- AlBe₄Ir in No. 216: r2SCAN+rVV10 magnetic moment per atom 0.00 μ_B/atom
- YbNiSi2 in Cmcm: DFT (r2SCAN) magnetic moment per atom 0.00 μ_B/atom
- Nd2Cr3O12 in C2/c: r2SCAN+U (remark: 4f moments left out) magnetic moment per atom 0.00 μ_B/atom
- CrMoC₂ in No. 187: DFT (r2SCAN) magnetic moment per atom 0.00 μ_B/atom
- AgBa₂O₄ in No. 139: r2SCANh magnetic moment per atom 0.00 μ_B/atom
- TiFe3Co8Al4 in Pm-3m: DFT (r2SCAN) magnetic moment per atom 1.00 μ_B/atom
- AgCuP₄ in No. 14: DFT (r2SCAN) magnetic moment per atom 0.00 μ_B/atom
- SiP in No. 12: DFT (r2SCAN) magnetic moment per atom 0.00 μ_B/atom
- V₇SbO₂₀ in No. 85: r2SCAN+rVV10 magnetic moment per atom 0.00 μ_B/atom
- Si₂B₃O₆N in No. 155: DFT (r2SCAN) magnetic moment per atom 0.00 μ_B/atom
- Co₂NiTe₄ in No. 227: DFT (r2SCAN) magnetic moment per atom 0.00 μ_B/atom
- Ti₃Mn₅Ge₂O₂₀ in No. 13: r2SCAN+U (remark: the magnetic order is undecided) magnetic moment per atom 0.10 μ_B/atom
- BiGeTe₃ in No. 162: r2SCAN+rVV10 magnetic moment per atom 0.00 μ_B/atom
- Cu₇LaO₁₂ in No. 204: r2SCAN+U magnetic moment per atom 0.00 μ_B/atom
- Nb7VC8 in Fm-3m: DFT (r2SCAN) magnetic moment per atom 0.05 μ_B/atom
- Pt₂BaAs in No. 141: r2SCAN+rVV10 magnetic moment per atom 0.00 μ_B/atom
- SnGa₂Tc in No. 14: r2SCAN+rVV10 magnetic moment per atom 0.00 μ_B/atom
- In₂Nb₂CS₂ in No. 166: vdW-DF3-opt2 magnetic moment per atom 0.00 μ_B/atom
- MgCaLiNaP₂ in No. 156: DFT (r2SCAN) magnetic moment per atom 0.00 μ_B/atom
- CoCuBe4 in F-43m: DFT-PBEsol magnetic moment per atom 0.00 μ_B/atom
- AuRb in No. 216: r2SCAN+rVV10 magnetic moment per atom 0.00 μ_B/atom
- Al₄GaB₆ in No. 166: DFT (LDA) magnetic moment per atom 0.00 μ_B/atom
- IrOs₁₁Si₁₂ in No. 123: DFT (r2SCAN) magnetic moment per atom 0.00 μ_B/atom
- Sc2O2S in P-3m1: hybrid DFT (HSE06) magnetic moment per atom 0.00 μ_B/atom
- Sb2S5 in P21: r2SCAN+rVV10 magnetic moment per atom 0.00 μ_B/atom
- ZnBeLi₂As₂ in No. 122: DFT (r2SCAN) magnetic moment per atom 0.00 μ_B/atom
- NbTaCdO₆ in No. 143: DFT (r2SCAN) magnetic moment per atom 0.00 μ_B/atom
- CrZnTe₂ in No. 122: DFT (r2SCAN) magnetic moment per atom 1.00 μ_B/atom
- Be₃Ni in No. 225: DFT (r2SCAN) magnetic moment per atom 0.00 μ_B/atom
- Re₂NbB in No. 63: DFT (r2SCAN) magnetic moment per atom 0.00 μ_B/atom
- RbBaYSe3 in C2/m: DFT (r2SCAN) magnetic moment per atom 0.00 μ_B/atom
- BeB₄ in No. 62: DFT (r2SCAN) magnetic moment per atom 0.00 μ_B/atom